| Compound | System | Theory | Remark | Result |
|---|---|---|---|---|
| AlN | Au(Al) defect, charge -1, spin 1/2, about C3v symmetry, nucleus: N with 4 Al at 1.91 Å, 3.05 Å from the atom with the most spin | hybrid DFT (HSE06) | - | PAW-sphere p spin population of the atom 0.026 electrons |
| (001)-oriented monoclinic HfO2 after surface hydroxylation (7.6 × 10¹⁴ OH/cm² in bridging sites) | C atom (bonded to 3 F and C; C-F 1.33 to 1.37 Å, C-C 1.53 Å) of intact adsorbed hexafluoroacetylacetone (enol), surface coverage 0.95 nm⁻² | r²SCAN ΔSCF on r²SCAN+rVV10 geometries | not checked against measurements; at best metastable, as a reacted form is lower | C 1s core-level shift (CLS) referenced to C in gas-phase hfacH bound to 3 F and C with bond lengths to heavy atoms of 1.34, 1.34, 1.34 and 1.52 Å -1.87 eV; initial-state part of the C 1s shift (relative to C bonded to 3 F and C in gaseous Hhfac, 1.34, 1.34, 1.34 and 1.52 Å from its heavy neighbours) -0.70 eV; final-state (screening) part of the C 1s shift (relative to C bonded to 3 F and C in gaseous Hhfac, 1.34, 1.34, 1.34 and 1.52 Å from its heavy neighbours) -1.17 eV |
| the reactant complex of the gas-phase ligand exchange Sn(CH3)Cl + Al(CH3)3 → Sn(CH3)2 + Al(CH3)2Cl | singlet | r²SCAN-D4//ωB97X-D3(BJ) | not checked against measurements | enthalpy at 298 K with respect to the infinitely separated reactants -50.1 kJ/mol |
| amorphous In-Ga-Zn-O (In:Ga:Zn = 1:1:4) | interstitial H (charge 0; as H on metal; nearest metals Zn at 1.7 Å, Zn at 1.8 Å, Ga at 3.1 Å, Ga at 3.2 Å and Zn at 3.7 Å) | hybrid DFT (HSE06) | not checked against measurements; a learned potential made the glass; the structure isn't a minimum in HSE06 | energy of this form relative to the mean of the charge states either side, positive when it is never stable, counting only the hydride at -1 2.33 eV |
| amorphous In-Ga-Zn-O (In:Ga:Zn = 1:4:1) | O atom (bonded to 2 In and 1 Ga at 1.82 to 2.48 Å), sample 7, generated by quenching, no defect introduced | HSE06 on r²SCAN geometries | such values missed their lab check; a learned potential made the glass; the sign means little, as η is near 1 | ¹⁷O quadrupolar coupling constant C_Q 4.87 MHz |
| the reaction HCHO* → CH2* + O* on N-terminated ε-TaN(10-11) | - | rev-vdW-DF2 | not checked against measurements | ΔE_rxn (species adsorbed separately) -1.40 eV |
| amorphous InZnO_x (In/Zn = 1/5) | O atom (bonded to 4 Zn; 2.88 Å from the defect) at an O vacancy with one H 2.3 Å away (charge -1; as H on metal; the missing O was bonded to 1 In and 4 Zn; the metals nearest to the vacant site are Zn at 1.5 Å, Zn at 1.7 Å, Zn at 2.0 Å, Zn at 2.4 Å and In at 2.4 Å) | LAK on r²SCAN geometries | such values missed their lab check; a learned potential made the glass; it may ionize in a larger cell; metals trap two of the electrons, and in HSE06 such forms are almost never as stable as charge +1 | ¹⁷O quadrupolar coupling constant C_Q 2.24 MHz |
| extra Cu atom at an interstitial site near the SiO2/Si3N4 interface | 0.5 Å into the amorphous SiO2 from interface 2, bonded to 2 N + 2 O at charge +2, bonded to 1 N + 1 O + 2 Si at charge -1 | HISS | one site in one model; shallow levels aren't counted; its depth differs with its charge | stable charge state at the a-Si3N4 VBM 1 e; thermodynamically stable charge state for E_F at the a-Si3N4 CBM -1 e |
| molybdenum interstitial in amorphous HfAl2O5 | total charge +3, sample mean over the set of cells | DFT (r2SCAN) | a learned potential made the glass | q_Bader(Mo) at the starting point of migration 1.89 e; total spin magnetic moment at the initial NEB endpoint 3 μ_B; distance from Mo to its nearest atom at the start of migration 2.05 Å; distortion energy of the amorphous matrix in the initial state of migration 4.68 eV |
| α-cristobalite SiO2(101) with a single-silanol surface concentration of 4.9 × 10¹⁴ cm⁻² | reaction O-GeMe3* + H → O-GeMe2* + CH4 (ligand's removal by a hydrogen atom; following O-H* + GeMe4 → O-GeMe3* + CH4; the grafted Ge is bonded to one O of the surface), simulation cell of area 1.63 nm² | transition-state theory on HSE06-D3(BJ)//r²SCAN+rVV10 with a CCSD(T) cluster correction | not checked against measurements | log10 of the gas-surface reaction rate per available site (s⁻¹) at a reactant partial pressure of 1 Torr and 100 °C -7.7; log10 of the gas-surface reaction rate per available site (s⁻¹) at a reactant partial pressure of 1 Torr and 200 °C -5.0; log10 of the gas-surface reaction rate per available site (s⁻¹) at a reactant partial pressure of 1 Torr and 300 °C -3.3; log10 of the gas-surface reaction rate per available site (s⁻¹) at a reactant partial pressure of 1 Torr and 400 °C -2.1 |
| the gas-phase protolysis MoHCl4 + H2 → MoH2Cl3 + HCl | - | ωB97X-D3(BJ) | - | internuclear separation of the reacting Mo–Cl bond in the first reactant 2.26 Å; Mayer bond order of the reacting Mo-Cl bond in the first reactant 1.12; q_Hirshfeld(Mo) in the first reactant 0.61 e; length of the reacting H–H bond in the second reactant 0.76 Å; H–H Mayer BO (reacting bond of reactant 2) 1.00 |
| amorphous GaZnO_x (Ga/Zn = 5/1) | O atom (bonded to 2 Ga and 1 Zn; 3.95 Å from the defect) at interstitial H (charge -1; as H on metal; nearest metals Ga at 1.6 Å, Ga at 2.7 Å, Ga at 3.2 Å, Ga at 3.2 Å and Zn at 3.4 Å) | HSE06 on r²SCAN geometries | such values missed their lab check; a learned potential made the glass; usually not the lowest form at this charge; includes a lasting rearrangement of the glass | ¹⁷O quadrupolar coupling constant C_Q 5.71 MHz |
| HfO2/Ge(001) interface | O atom (bonded to 1 Ge at 1.75 Å and 1 Hf at 2.10 Å with an angle of 155°; 3.2 Å from the defect's centre; 0.6 Å into the amorphous HfO2 from the interface) at a Ge dangling bond (backed by three Ge) with added F (charge 0; 0.1 Å into the amorphous HfO2 from the interface) in a stack | r²SCAN ΔSCF on HSE06 geometries | atoms' shifts narrowly missed their lab check; one small model of the interface; includes a wider rearrangement of the stack; atoms move off their sites | O 1s core-level shift relative to the same atom in the defect-free structure 0.48 eV |
| GaP | P(Ga) defect, charge +1, spin 1/2, about C3v symmetry, nucleus: P with 4 P at 2.25 to 2.57 Å, part of the defect, 2.57 Å from the atom with the most spin | PBEsol on HSE06 geometries | - | ∫(ρ↑ − ρ↓) dV over the atom's Voronoi cell 0.163 electrons |
| the aqueous cleavage of the Si-H bond of SiH-H on an edge of a ten-atom cage cut from silicon and capped with H, as on a (100) face (a cluster model of silicon) by water (helped by NH3) | 3 further explicit waters, etchant at 1 mol/L, associative path | ωB97M-V/SMD//B3LYP-D4 | this method missed its lab check | Gibbs energy of activation at 25 °C taken as the largest increase from the reactants or any preceding minimum 95.7 kJ/mol; log10 k (Eyring, per bond, k in s⁻¹, 25 °C, 1 M etchant) -4.0; log_10 of the second-order transition-state theory rate constant per bond in M⁻¹ s⁻¹ (25 °C, dilute limit) -4.0 |
| amorphous InGaZnO4 with a surface OH density of 6.9 nm⁻² | C atom (bonded to 2 H and 2 C) of intact adsorbed (3-dimethylaminopropyl)dimethylindium, surface coverage 0.86 nm⁻² | r²SCAN+rVV10 | one small patch, and a learned potential made the glass; the surface is metastable, as it has a lower form; partly dissociated, with a bond stretched by over 18%; a bond of the surface opens | minimum C–H bond length 1.09 Å; longest C–H bond length 1.10 Å; shortest C–C bond length 1.53 Å; longest C–C bond length 1.54 Å; z − z(top heavy atom of the adsorbate-free surface) 2.2 Å |